Simulation summary

Q: What does ωB97M-V//ωB97X-D3(BJ) give for the gas-phase dissociative electron attachment e⁻ + BBr3(NHMe2) → BBr3⁻ + HNMe2 (remark: not checked against measurements)?
A: The 0 K thermochemical threshold energy is 0.69 eV.

Q: What does HSE06 give for the P$_{O}$ defect in rhombohedral BaTiO$_3$ (each chemical potential set to the energy per atom of the pure element) (remark: not checked against measurements)?
A: The formation energy with the Fermi level at midgap is 3.99 eV, the favored charge state for the Fermi level at the gap center is 5 e, the formation energy at the VBM for charge state +5 is -6.41 eV, the formation energy at the VBM for charge state +3 is -1.12 eV and the formation energy at the VBM for charge state -1 is 10.32 eV.

Q: What does PBEsol on rescaled r2SCAN geometries give for an additional H atom in a-Ru$_{70}$Ta$_{30}$ (zero-point energy omitted, average of the model structures) (remark: the same calculation in r2SCAN missed its lab check on diffusion barriers; a learned potential made the glass)?
A: The solution energy E$_{sol}$ at the lowest-energy site (per atom, referenced to H$_2$ gas) is -0.39 eV.

Task: estimate the DD-RSH-CAM result for Ir on Ga's site in α-Ga2O3 (R-3c) (remark: spin-orbit coupling matters here, and is left out; less sure for a partly filled d or f shell; the host's gap may be too wide).
Answer: (3+/2+) CTL above the VBM 1.39 eV, (3+/2+) CTL below the CBM 4.50 eV, (2+/1+) CTL above the VBM 2.10 eV, (2+/1+) CTL below the CBM 3.79 eV, (1+/0) CTL above the VBM 3.10 eV and (1+/0) CTL below the CBM 2.79 eV
In the lab, Ga2O3 (C2/m) shows a defect level below the conduction band of 2.25 eV (single crystal, for Ir, deep donor, Ir3+/Ir4+, Ga(II) site, optical threshold, photoinduced IR absorption).

Q: What does r2SCAN+rVV10//rev-vdW-DF2 give for the reaction Rh(EtCp)(cod)* + O* → Rh(cyclo[CH2CH2CHCHCH2CHCHCH])(EtCp)* + OH* on Rh(211) precovered with 7.9 O per nm² (1.78 nm² cell, cod: 1,5-cyclooctadiene) (remark: the same calculation in rev-vdW-DF2 missed its lab check on clean surfaces' barriers; the layer rearranges into a higher form than its reference, and a lower one may exist; the slab's lower magnetic state isn't used)?
A: The activation energy relative to the separately adsorbed reactants is 1.08 eV.

Task: estimate the r2SCAN ΔSCF result for a hydroxyl's O at an O vacancy holding two H (charge +2) in amorphous multicomponent oxide with In, Ga and Zn cations in a mole ratio of 2:1:1 (remark: a learned potential made the glass; without the cell's charged background, about 0.2 eV higher per unit of positive charge; some sites include a lasting rearrangement of the glass).
Answer: mean O 1s binding energy of 8 sites minus that of all O atoms in the defect-free film 1.68 eV, O 1s chemical shift with respect to the average O 1s binding energy in the defect-free film, lowest of 8 sites 1.20 eV and O 1s core-level shift (CLS) from the mean O 1s BE of the defect-free film, maximum across 8 sites 2.13 eV

Q: What does B2GP-PLYP-D3(BJ)//ωB97X-D3(BJ) give for the gas-phase dissociative ionization e⁻ + Mn(SiH3)(CO)5 → Mn(CO)5 + SiH3⁺ + 2 e⁻ (remark: not checked against measurements)?
A: The 0 K thermochemical threshold energy is 10.66 eV.

Q: What does r2SCAN on r2SCAN+rVV10 geometries give for a free-standing (001) film of 6 cation layers cut from monoclinic (P21/c) HfO2 (2×1 cell, bare, doped with 1 N for O and 1 F for O per 53 Å² cell, dopants in the outermost cation layer) (remark: not checked against measurements)?
A: The N doping energy relative to HF and NH$_3$ as reactants and H$_2$O as product is 1.074 eV per N and the ΔE$_{vac}$(doped) − ΔE$_{vac}$(undoped) with ΔE$_{vac}$ taken as dopant-side face minus far face is -0.52 eV.

Q: What does transition-state theory on r2SCAN+rVV10 give for Mg/H/Ge(100)-(2×1) (single Mg adatom, one H per dimer atom) (remark: this method missed its lab check on barriers; the prefactor is assumed, and may be tenfold off)?
A: The adatom hop rate per path along the second-easiest diffusion direction at 25 °C is 5e+08 s⁻¹, the adatom hop rate per path along the second-easiest diffusion direction at 100 °C is 3e+09 s⁻¹, the adatom hop rate per path along the second-easiest diffusion direction at 250 °C is 2.4e+10 s⁻¹ and the adatom hop rate per path along the second-easiest diffusion direction at 400 °C is 7.4e+10 s⁻¹.

Q: What does r2SCAN give for an O atom (bonded to 1 In and 2 Zn; 3.28 Å from the defect) at an O vacancy (charge 0; the missing O was bonded to 1 Ga and 3 Zn; nearest metals Ga at 1.6 Å, Zn at 1.7 Å, Zn at 1.9 Å, Zn at 2.4 Å and Zn at 3.4 Å) in amorphous multicomponent oxide with In, Ga and Zn cations in a mole ratio of 2:1:3 (remark: such values missed their lab check; a learned potential made the glass)?
A: The oxygen-17 quadrupolar coupling C_Q is 5.81 MHz and the quadrupolar asymmetry is 0.36.

Task: estimate the r2SCAN result for an O atom (bonded to 2 In and 1 Ga; 3.72 Å from the defect) at interstitial H (charge +1; as a hydroxyl; nearest metals Ga at 2.4 Å, In at 2.6 Å, In at 2.7 Å, In at 2.8 Å and In at 3.1 Å) in amorphous In-Ga-O with In:Ga = 3:1 (remark: such values missed their lab check; a learned potential made the glass).
Answer: oxygen-17 quadrupolar coupling C_Q 4.86 MHz and quadrupolar asymmetry 0.49

Task: estimate the rev-vdW-DF2 result for a 5-atom Mg cluster on monolayer MoSe2 (unreacted with the surface) (remark: the same calculation in r2SCAN+rVV10 missed its lab check).
Answer: relative energy of the upright or heaped isomer with respect to the flat-lying isomer 0.46 eV

Q: What does LAK with a full core hole on r2SCAN geometries give for an O atom (of a hydroxyl; neighbours Zn at 1.97 Å (which has 4 O), Zn at 2.07 Å (4 O), In at 2.34 Å (6 O); H at 0.993 Å; 0.99 Å from the defect) at interstitial H (charge +1; as a hydroxyl; nearest metals Zn at 2.3 Å, Zn at 2.4 Å, Zn at 2.5 Å, Zn at 2.6 Å and In at 2.8 Å) in amorphous multicomponent oxide with In, Ga and Zn cations in a mole ratio of 1:3:6 (1 eV smearing, energy calibration from the experimental ZnO peak position) (remark: not checked against measurements; a learned potential made the glass; includes a lasting rearrangement of the glass)?
A: The oxygen K-edge photoabsorption cross section at peak 1 of 3 is 1.22 Mb, the σ$_{peak}$ (O K-edge, 2nd of 3 peaks) is 0.46 Mb and the O K-edge absorption cross section at the 3rd of 3 peaks is 0.40 Mb.

Q: What does PBEsol on r2SCAN geometries give for one impact of a neutral 50 eV Ar atom on p(2×2) buckled-dimer model of the bare Si$_{0.5}$Ge$_{0.5}$(100) surface (impinging along the normal, 0.1 Å off the middle of the widest gap between top atoms, lateral distances 0.51 Å to Ge sitting 2.9 Å below the top and 1.52 Å to Ge sitting 4.3 Å below the top, 0 K slab, when the force on the projectile peaks) (remark: not checked against measurements; one trajectory, not a mean)?
A: The potential energy referenced to the undisturbed surface and a distant projectile is 27.50 eV.

Task: estimate the r2SCAN on HSE06 geometries result for a B$_{Al}$-v$_{N}$ pair in wurtzite AlN (charge +2, spin 1/2, about Cs symmetry, nucleus: B with 3 N at 1.52 to 1.53 Å, part of the defect, 3.68 Å from the atom with the most spin) (remark: in a test radical the isotropic part was over 25% off the all-electron value).
Answer: isotropic ¹¹B hyperfine coupling constant 0.13 MHz and ¹¹B anisotropic hyperfine constant b (A∥ = a + 2b) 0.71 MHz

Q: What does LDA on rescaled PBEsol geometries give for the (0001) face of Co (P6$_3$/mmc) (no reconstruction) (remark: not checked against measurements)?
A: The surface energy per unit area is 2.76 J m-2.
Experiment gives Co (Fm-3m) a mean surface energy of 1.95 J/m² (solid at melting point).

Task: estimate the HSE06+D3(BJ) result for S replacing O near the interface of amorphous HfO$_2$ on a single MoS$_2$ layer (layer: amorphous HfO$_2$, distance from interface 2: 1.4 Å, bonded atoms: 3 Hf) (remark: one site in one model).
Answer: net spin moment, q = +3 1 Bohr magnetons, distance from the S atom to its nearest bonded neighbor, O, in the +3 charge state 1.560 angstrom, IAO charge of the S atom, charge state +3 0.39 e and maximum on-site spin moment from Hirshfeld partitioning, on S, charge state +3 0.50 Bohr magnetons

Q: What does HSE06 on r2SCAN+rVV10 geometries give for (Li, Ta)-codoped w-GaN with Li on 8.33% and Ta on 8.33% of cation sites (no applied stress, one quasirandom Ga$_{40}$Li$_4$Ta$_4$N$_{48}$ supercell, single-domain homogeneous reversal by way of the h-BN-type structure) (remark: not checked against measurements)?
A: The barrier height for polarization switching is 273.0 meV per formula unit.

Task: estimate the rev-vdW-DF2 with spin-orbit coupling result for a stack of two α-In$_2$Se$_3$-type In$_2$S$_3$ quintuple layers in the AbBcA BaCcB configuration with their tetrahedrally coordinated sides at the outer surfaces (vertical pressure P$_z$ = 2 GPa, site labels in bottom-up order, uppercase anions) (remark: not checked against measurements; a layer's own planes slip at some shifts, so it may keep its form only by symmetry).
Answer: calculated bandgap energy 0.71 eV

Q: What does r2SCAN+rVV10 give for an unsupported w-ZnO(10-10) film (P6_3mc, 6 cation layers) (2×1 cell, bare, Ga–N codoped (1 Ga for Zn, 1 N for O) per 34 Å² cell, dopants in the middle layers) (remark: not checked against measurements)?
A: The solution energy (taking up β-Ga2O3 and NH3 and giving off wurtzite ZnO and H2O) is 1.561 eV per Ga and the unsigned change in vacuum-level step relative to the undoped film is 0.44 eV.

Task: estimate the rev-vdW-DF2 result for a single Ta atom adsorbed on the pristine β-Si$_3$N$_4$(0001) surface (remark: the same calculation in r2SCAN+rVV10 missed its lab check on barriers; the surface is metastable, as it has a lower form).
Answer: adatom migration barrier for hopping in the most favourable direction 3.216 eV

Task: estimate the LAK on r2SCAN geometries result for an O vacancy (charge +1) in amorphous In-Ga-O with In:Ga = 2:1 (remark: not checked against measurements; a learned potential made the glass; such forms are almost never the stable ones; most sites may ionize in a larger cell; some sites aren't minima in HSE06; some sites ionize in HSE06).
Answer: SD of the complete ESR hyperfine pattern from In, Ga and H (17-site average) 199.3 mT, second-moment width √M$_2$ of the whole EPR spectrum from In, Ga and H hyperfine couplings (lowest of 17 sites) 66.5 mT, total In, Ga and H hyperfine broadening of the ESR signal (1σ), highest of 17 sites 437.5 mT and standard deviation (1σ) across 17 sites of the overall rms ESR linewidth from In, Ga and H hyperfine coupling 110.0 mT

Task: estimate the optB88-vdW//rev-vdW-DF2 result for chd adsorbed on Mo(110) precovered with 1.1 PhMe per nm² (1.75 nm² cell, chd: 1,3-cyclohexadiene) (remark: the same calculation in rev-vdW-DF2 missed its lab check on clean surfaces; the clean surface's cell may differ in width).
Answer: adsorption energy relative to that on the clean surface (positive = destabilized) 0.09 eV

Task: estimate the r2SCAN ΔSCF on HSE06 geometries result for an In atom (bonded to 6 O at 2.04 to 2.38 Å; 1.5 Å from the defect's centre; 2.3 Å into the amorphous InGa3Zn2O8 from the interface) at a Ga vacancy with added 2 H (charge +2; spin moment 1 μB; 2.3 Å into the amorphous InGa3Zn2O8 from the interface) in a stack of amorphous InGa$_3$Zn$_2$O$_8$ capped with amorphous HfO$_2$ (remark: atoms' shifts narrowly missed their lab check; one small model of the interface; the mean of any spin-split line; includes a wider rearrangement of the stack; an unsure alignment; atoms move off their sites; the passivant doesn't stay bonded at the defect).
Answer: In 3d CLS vs. the same atom with the defect absent 0.16 eV

Task: estimate the HSE06 result for the Cu$_{Zn}$ defect in ordered ZnSe$_{0.25}$S$_{0.75}$ (P-43m) (atomically ordered alloy) (remark: this method missed its lab check on levels).
Answer: E$_{ZPL}$ (electron capture, initial charge 0) 2.07 eV, E$_{rel}$ (e⁻ capture at q = 0) 0.25 eV, mean phonon energy of the q → q − 1 electron-capture transition with q = 0 29 meV, HR factor S, lower limit (e⁻ capture, charge state 0) 8.5, classical ΔE$_b$ for nonradiative electron capture at charge 0 3.36 eV and luminescence band maximum for radiative capture of an electron by the defect with charge 0 1.82 eV

Q: What does HSE06-D3(BJ)//r2SCAN+rVV10 with a CCSD(T) cluster correction give for the reaction O-GaEt2* + H2 → O-GaHEt* + C2H6 (co-reactant's ligand exchange; following O-H* + GaEt3 → O-GaEt2* + C2H6; the grafted Ga is bonded to one O and one OH of the surface) on α-cristobalite SiO$_2$(101) with a single-silanol density of 4.9 nm⁻² (1.63 nm² supercell) (remark: not checked against measurements)?
A: The adsorption energy E$_{ads}$ of the reactant (negative = exothermic) is -0.08 eV, the energy of reaction ΔE$_r$ (reactants and products both separated) is -0.39 eV, the energy change on going from infinitely separated reactants to surface-bound products, before any desorb is -0.66 eV and the volatile by-product desorption energy is 0.27 eV.

Task: estimate the HISS + transition-state theory with r2SCAN prefactors result for interstitial H in non-crystalline In-Ga oxide of metal ratio In:Ga = 1:5 (S3 (180-atom structural model)) (remark: a learned potential made the glass; the activation energy is too high, to judge by measurements).
Answer: log D (base 10, D in cm²/s) for the +1 charge state at 100 °C -22.6, log D (base 10, D in cm²/s) for the +1 charge state at 200 °C -18.1, log D (base 10, D in cm²/s) for the +1 charge state at 300 °C -15.2 and log D (base 10, D in cm²/s) for the +1 charge state at 400 °C -13.1

Task: estimate the CCSD(T)//ωB97X-D3(BJ) result for the gas-phase formation of MoO$_2$BrCl and SiBr(CH$_3$)$_3$ from MoO$_2$Br$_2$ and SiCl(CH$_3$)$_3$ via ligand exchange (remark: not checked against measurements).
Answer: H(products) − H(reactants) at 298 K 9.6 kJ mol⁻¹

Task: estimate the r2SCAN result for an In atom (bonded to 4 O; to 5 O without the defect; 2.86 Å from the defect) at an O vacancy holding two H (charge 0; as two H on metals; the missing O was bonded to 2 In and 1 Ga; nearest metals Ga at 1.9 Å, Ga at 2.7 Å, In at 2.9 Å, Ga at 3.2 Å and In at 3.3 Å) in amorphous In-Ga-O with In:Ga = 1:2 (remark: such values missed their lab check, which had only other elements; a learned potential made the glass).
Answer: ¹¹⁵In quadrupolar coupling constant C_Q -180 MHz and quadrupolar asymmetry 0.64

Task: estimate the r2SCAN+rVV10 result for the reaction O-AlCl2* + H2O → O-AlCl(OH)* + HCl (co-reactant's ligand exchange; following O-H* + AlCl3 → O-AlCl2* + HCl; the grafted Al is bonded to one O and one OH of the surface) on hydroxylated hexagonal-phase La$_2$O$_3$ (0001) (OH coverage = 10.0 nm⁻²) (1.20 nm² surface cell) (remark: not checked against measurements).
Answer: E$_{ads}$ before reaction (negative = bound) -0.90 eV

Task: estimate the PBE0-D3(BJ)//ωB97X-D3(BJ) result for the entrance-channel complex of the gas-phase In(OH)$_2$F + H$_2$O → In(OH)$_3$ + HF protolysis (S = 0) (remark: not checked against measurements).
Answer: enthalpy minus the summed enthalpies of the isolated reactants, all at 298 K -71.7 kJ mol⁻¹

Q: What does r2SCAN on HSE06 geometries give for a F$_{O}$-v$_{O}$ pair in theta-Al$_2$O$_3$ (charge 0, spin 1/2, on the O site with 3 Al at a mean 1.83 Å and the O site with 3 Al at a mean 1.79 Å, about C1 symmetry, nucleus: O with 4 Al at 1.84 to 2.00 Å, 3.21 Å from the atom with the most spin) (remark: in a test radical the isotropic part was over 25% off the all-electron value)?
A: The ¹⁷O A$_{iso}$ is -33.8 MHz and the ¹⁷O anisotropic HFCC A$_{aniso}$ (A∥ = A$_{iso}$ + 2A_aniso) is -3.48 MHz.